* iron(III) arsenate [Pmn21], (100)-oriented surface, slab thickness = 5.8 Å: HSE (remark: not the ground state) ionization potential 8.79 eV